Calculated properties

Formula	Symmetry	Functional	Result
CF3N3O2S	P2_1/c, No. 14	r2SCAN+rVV10	smallest nitrogen–nitrogen separation d_min 1.12 Å; dNN(C–F) 1.32 Å; dNN(S–O) 1.42 Å
Ag2Au3In2	C2/m, No. 12	r2SCAN	dNN(Au–In) 2.88 Å; dNN(Ag–Au) 2.91 Å
Cu2Pt2Zn7	Imm2, No. 44	r2SCAN	dNN(Pt–Zn) 2.48 Å; dNN(Cu–Zn) 2.50 Å
Co2La6Sn	C2/m, No. 12	r2SCAN	dNN(La–Co) 2.24 Å; smallest lanthanum–lanthanum separation d_min 2.98 Å; dNN(La–Sn) 3.30 Å
RuV3W2	P4/mmm, No. 123	r2SCAN	dNN(V–Ru) 2.62 Å; dNN(V–W) 2.64 Å
Cu2Rh4Sr3	C2/m, No. 12	r2SCAN	smallest rhodium–rhodium separation d_min 2.50 Å; dNN(Rh–Cu) 2.56 Å; dNN(Sr–Rh) 2.87 Å; dNN(Sr–Cu) 3.12 Å
Ag2F7Si	C2/c, No. 15	r2SCAN+rVV10	dNN(Si–F) 1.66 Å; dNN(Ag–F) 2.06 Å
CaNi2O4	P-1, No. 2	r2SCAN+U	dNN(Ni–O) 1.86 Å; dNN(Ca–O) 2.31 Å
B4CaMn	Pbam, No. 55	r2SCAN	smallest boron–boron separation d_min 1.72 Å; dNN(Mn–B) 2.22 Å; dNN(Ca–B) 2.60 Å
Ba5La3Te8	R-3m	r2SCAN+rVV10	dNN(La–Te) 3.28 Å; dNN(Ba–Te) 3.39 Å
C12H8O2	P2_1/c, No. 14	r2SCAN+rVV10	dNN(C–H) 1.08 Å; dNN(C–O) 1.24 Å; smallest carbon–carbon separation d_min 1.35 Å
ZnIr2Se4	Fd-3m	r2SCAN	dNN(Ir–Se) 2.49 Å; dNN(Zn–Se) 2.51 Å
Y2HfPt3Si4	P-4m2	r2SCAN	dNN(Pt–Si) 2.41 Å; dNN(Hf–Si) 2.63 Å; dNN(Y–Si) 3.14 Å
Fe5B2	Cmmm	r2SCAN	smallest boron–boron separation d_min 1.76 Å; dNN(Fe–B) 2.14 Å; smallest iron–iron separation d_min 2.48 Å
Ge2S6Sn	C2/c, No. 15	r2SCAN+rVV10	dNN(Ge–S) 2.21 Å; dNN(Sn–S) 2.41 Å
F5GeRb	P4/mmm, No. 123	r2SCAN	dNN(Ge–F) 1.76 Å; dNN(Rb–F) 2.88 Å
RhSiSr2	Amm2, No. 38	r2SCAN	dNN(Rh–Si) 2.33 Å; dNN(Sr–Rh) 3.17 Å; dNN(Sr–Si) 3.19 Å
CaGaIn5	P4/mmm, No. 123	r2SCAN	dNN(In–Ga) 2.91 Å; smallest indium–indium separation d_min 3.16 Å; dNN(Ca–In) 3.30 Å
O7S3Si2Sm4	I4_1/amd, No. 141	r2SCAN	dNN(Si–O) 1.62 Å; dNN(Sm–O) 2.34 Å; dNN(Sm–S) 2.82 Å
Ag2Mg3Rh2	Cmmm, No. 65	r2SCAN	dNN(Mg–Rh) 2.63 Å; smallest silver–silver separation d_min 2.78 Å
LaRuSn	Pnma, No. 62	r2SCAN	dNN(La–Ru) 2.44 Å; dNN(Ru–Sn) 2.79 Å
Ca2Pd3AgAs4	P-4m2	r2SCAN	dNN(Pd–As) 2.44 Å; dNN(Ag–As) 2.63 Å; dNN(Ca–As) 3.27 Å
Al2Ga9Mg	P4/mmm, No. 123	r2SCAN	dNN(Ga–Al) 2.85 Å; smallest gallium–gallium separation d_min 2.87 Å; dNN(Mg–Ga) 2.94 Å
MoSeBr3	P2/c	r2SCAN+U+rVV10	smallest selenium–selenium separation d_min 2.29 Å; dNN(Mo–Br) 2.56 Å